{"compound": "surface-fluorinated monoclinic HfO₂(-111) (F coverage: 18.3 atoms/nm²)", "system": "ligand transfer F* + Zn(C2H5)2 → C2H5* + ZnF(C2H5), which hands C2H5 to a top Hf atom (originally bonded to 5 F and 3 O), cell area 1.31 nm²", "method": "r2SCAN+rVV10", "remark": "not checked against measurements; the starting site has a lower form; the surface is metastable, as it has a lower form", "energy of adsorption before the reaction step (negative if bound) [eV]": -0.58, "overall reaction energy, separated reactants to separated products [eV]": 1.08, "ΔE from separated reactants to adsorbed products, prior to desorption [eV]": -0.55, "E_des of the gaseous product [eV]": 1.62}
{"compound": "F occupying the oxygen site in a-InGaZnO₄ cooled from the melt at 270 K/ps", "system": "n-type limit (E_F at the CBM), chemical potentials set by ½F₂ and ½O₂, original first shell of the O site: Ga at 1.82 Å, In at 2.14 and 2.32 Å", "method": "HSE06 (relaxed in HSE06)", "remark": "a learned potential made the glass; not checked against measurements; one site in one model", "ΔE_f (charge +1) [eV]": -0.96, "ΔE_f (charge -1) [eV]": 0.45}
{"compound": "α-cristobalite SiO2(101) with 4.9 single silanols per nm²", "system": "reaction O-Hf(NEtMe)3* + N2H4 → O-Hf(NEtMe)2(NHNH2)* + HNEtMe (co-reactant's ligand exchange; following O-H* + Hf(NEtMe)4 → O-Hf(NEtMe)3* + HNEtMe; the grafted Hf is bonded to one O and one OH of the surface), 1.63 nm² cell", "method": "RPBE//r2SCAN+rVV10", "remark": "r2SCAN+rVV10 missed its lab check on barriers; a barrierless path may exist; a higher saddle may lie on the way; a lower path may exist", "activation energy from the adsorbed state [eV]": 1.28, "apparent activation energy (TS relative to the separated reactants) [eV]": 1.02}
{"compound": "Ru(0001), with a quarter layer of O in hcp hollows (2×2)", "system": "C atom (bonded to O and W; one of 3 alike) of intact adsorbed W(CO)6, coverage 0.99 per nm²", "method": "r2SCAN+rVV10", "remark": "at best metastable, as a reacted form is lower", "C–O bond length [Å]": 1.14, "C–W bond length [Å]": 2.06, "vertical offset Δz from the highest non-H atom of the pre-adsorption surface [Å]": 2.6}
{"compound": "HNEt2 adsorbed on bare Si(100), with buckled dimers (p(2×2))", "system": "adsorbed as the whole molecule, 0.85 per square nanometre", "method": "r2SCAN+rVV10", "net Bader charge of the adsorbate [e]": -0.03, "adsorption-induced vacuum level shift [eV]": -1.20}
{"compound": "fluorinated α-Al2O3(0001), with 15.3 bridging F per nm²", "system": "recoil ejection of O from the surface, O atom 2.07 Å below the topmost atom, with 4 O-Al bonds to the surface, 23.24 eV recoil along the outward surface normal, 1.37 nm² cell, 0 K, single trajectory", "method": "r2SCAN molecular dynamics", "O restoring force (t = 3.28 fs) [eV/Å]": 10.24, "O restoring force (t = 6.98 fs) [eV/Å]": 15.91, "O restoring force (t = 11.73 fs) [eV/Å]": 12.56, "O restoring force (t = 19.69 fs) [eV/Å]": 2.66, "O restoring force (t = 29.88 fs) [eV/Å]": 1.47, "O restoring force (t = 43.42 fs) [eV/Å]": 0.39}
{"compound": "Al₃Sc", "space_group": "Pm-3m", "system": "Ni incorporated on the Al sublattice", "method": "PBEsol + defect scattering theory", "remark": "not checked against measurements", "dρ_0/dc (c → 0) [μΩ cm per at.%]": 9.88}
{"compound": "amorphous phase of In-Ga-Zn-O with 2:1:3 cation stoichiometry", "system": "In atom (bonded to 5 O; 3.93 Å from the defect) at an O vacancy holding two H (charge 0; as two H on metals; the missing O was bonded to 1 In, 1 Ga and 2 Zn; nearest metals Ga at 1.9 Å, Zn at 2.1 Å, Zn at 2.1 Å, In at 2.4 Å and Zn at 3.3 Å)", "method": "LAK on r2SCAN geometries", "remark": "such values missed their lab check, which had only other elements; a learned potential made the glass", "¹¹⁵In C_Q [MHz]": -302}
{"compound": "V₃GeN", "space_group": "Cmcm", "system": "crystal structure from r2SCAN, cell edges a, c, b in order of increasing length", "method": "LAK + Boltzmann transport with a constant mean free path", "remark": "not checked against measurements; a lower, magnetic state may exist", "transverse Lorentz-force magnetoresistance Δρ/ρ (mean over three axes, B × MFP = 100 T nm) [%]": 2.0, "transverse Lorentz-force magnetoresistance Δρ/ρ (mean over three axes, B × MFP = 1000 T nm) [%]": 39, "ordinary (orbital) longitudinal magnetoresistance averaged over three axes at a field–mean-free-path product of 100 T nm [%]": 0.84, "ordinary (orbital) longitudinal magnetoresistance averaged over three axes at a field–mean-free-path product of 1000 T nm [%]": 16}
{"compound": "dissociation of adsorbed NH₂N into adsorbed NH₂ and N on Ir(211)", "method": "rev-vdW-DF2", "remark": "not checked against measurements", "ΔE_rxn (species adsorbed separately) [eV]": -1.56}